{"formula": "Ga₃TeSe₂", "sg": "#8", "case": "-0.5% (001) biaxial strain", "xc": "r²SCAN+D3(BJ)", "a-axis lattice constant [Å]": 16.51, "cell parameter along the b axis [Å]": 3.852, "lattice constant c [Å]": 12.31, "calculated density [g/cm3]": 5.183, "mean nearest-neighbour distance [Å]": 2.470, "distance from tellurium to the closest atom in its first coordination shell [Å]": 2.622}
{"formula": "Mg₂CdHgS₂Se₂", "sg": "#25", "case": "-1.5% (010) biaxial strain", "xc": "r2SCAN", "a-axis lattice constant [Å]": 4.129, "cell parameter along the b axis [Å]": 8.542, "lattice constant c [Å]": 5.773, "calculated density [g/cm3]": 4.761, "mean nearest-neighbour distance [Å]": 2.503, "distance from magnesium to the closest atom in its first coordination shell [Å]": 2.447}
{"formula": "Ga₂Al₃N₅", "sg": "#44", "case": "under 5 GPa", "xc": "r2SCAN", "a-axis lattice constant [Å]": 3.105, "cell parameter along the b axis [Å]": 15.52, "lattice constant c [Å]": 4.382, "calculated density [g/cm3]": 4.567, "mean nearest-neighbour distance [Å]": 1.885, "distance from nitrogen to the closest atom in its first coordination shell [Å]": 1.870}
{"formula": "Al4GaN5", "sg": "Immm", "case": "-3.6% biaxial strain in the (001) plane", "xc": "r2SCAN", "a-axis lattice constant [Å]": 2.778, "cell parameter along the b axis [Å]": 3.929, "lattice constant c [Å]": 14.61, "calculated density [g/cm3]": 5.157, "mean nearest-neighbour distance [Å]": 1.965, "distance from gallium to the closest atom in its first coordination shell [Å]": 1.965}
{"formula": "h-MgO", "sg": "#194", "case": "under 4 GPa", "measured": "MgO (periclase, Fm-3m) at ambient pressure: density = 3581 kg/m³, or 3.581 g/cm³ (X-ray density)", "xc": "r2SCAN", "a-axis lattice constant [Å]": 3.447, "lattice constant c [Å]": 4.141, "calculated density [g/cm3]": 3.142, "mean nearest-neighbour distance [Å]": 1.990, "distance from oxygen to the closest atom in its first coordination shell [Å]": 1.990, "longest O bond length in the first coordination shell [Å]": 2.070}
{"formula": "InGaTe", "sg": "#156", "case": "+2% uniaxial strain parallel to [0001]", "xc": "r2SCAN", "a-axis lattice constant [Å]": 4.191, "lattice constant c [Å]": 5.432, "calculated density [g/cm3]": 6.274, "mean nearest-neighbour distance [Å]": 2.938, "distance from indium to the closest atom in its first coordination shell [Å]": 3.010, "longest In bond length in the first coordination shell [Å]": 3.165}
{"formula": "AgCu₂AsTe₄", "sg": "#121", "case": "-1.6% (001) biaxial strain", "xc": "r2SCAN", "a-axis lattice constant [Å]": 6.063, "lattice constant c [Å]": 12.06, "calculated density [g/cm3]": 6.143, "mean nearest-neighbour distance [Å]": 2.582, "distance from tellurium to the closest atom in its first coordination shell [Å]": 2.540, "longest Te bond length in the first coordination shell [Å]": 2.752}
{"formula": "Y3Sc2InN6", "sg": "C2/m", "xc": "HSE06", "a-axis lattice constant [Å]": 10.54, "cell parameter along the b axis [Å]": 4.749, "lattice constant c [Å]": 6.663, "calculated density [g/cm3]": 5.832, "mean nearest-neighbour distance [Å]": 2.289, "cell angle beta (conventional cell) [degrees]": 108.4}
{"formula": "Ag₂Cu", "sg": "#123", "xc": "r2SCAN", "a-axis lattice constant [Å]": 2.823, "lattice constant c [Å]": 11.56, "calculated density [g/cm3]": 10.06, "mean nearest-neighbour distance [Å]": 2.720}
{"formula": "BaSrCa2O2Te2", "sg": "P3m1", "case": "+3.6% biaxial strain in the (0001) plane", "xc": "r2SCAN", "a-axis lattice constant [Å]": 4.599, "lattice constant c [Å]": 13.36, "calculated density [g/cm3]": 4.018, "mean nearest-neighbour distance [Å]": 2.494, "distance from tellurium to the closest atom in its first coordination shell [Å]": 3.011, "longest Te bond length in the first coordination shell [Å]": 3.012}
{"formula": "Zr₃SeTe₅", "sg": "#156", "case": "-1.6% (0001) biaxial strain", "xc": "r²SCAN+D3(BJ)", "a-axis lattice constant [Å]": 3.886, "lattice constant c [Å]": 20.12, "calculated density [g/cm3]": 6.249, "mean nearest-neighbour distance [Å]": 2.843, "distance from zirconium to the closest atom in its first coordination shell [Å]": 2.685, "longest Zr bond length in the first coordination shell [Å]": 2.909}
{"formula": "MoCr7", "sg": "I4/mmm", "xc": "r2SCAN", "a-axis lattice constant [Å]": 4.068, "lattice constant c [Å]": 11.52, "calculated density [g/cm3]": 8.012, "mean nearest-neighbour distance [Å]": 2.476, "distance from molybdenum to the closest atom in its first coordination shell [Å]": 2.513, "longest Mo bond length in the first coordination shell [Å]": 2.513}